| Formula | System | Theory | Remark | Change on doping in the vacuum-level step (polarization's positive face minus polarization's negative face) [eV] |
|---|---|---|---|---|
| free-standing (111) slab of polar orthorhombic (Pca21) ZrO2 with 6 cation layers | polar axis c, 1 OH⁻ on the positive face and 1 H⁺ on the negative face, with 2 Y for Zr and 1 O vacancy per 46 Å² cell, dopants in the outermost cation layer at the positive face | PBEsol on r²SCAN+rVV10 geometries | not checked against measurements; includes a lasting rearrangement of the host; sensitive to the arrangement of H | -0.79 |